{"formula": "OsNb2B2", "sg": "P4/mbm", "xc": "GGA-PBE", "density [g/cm3]": 10.96, "formation energy ΔEcp relative to the most competing phases [meV/atom]": 33, "cohesive energy (E_coh) [eV per atom]": 7.58, "density of states at the Fermi level [per eV per atom]": 0.49}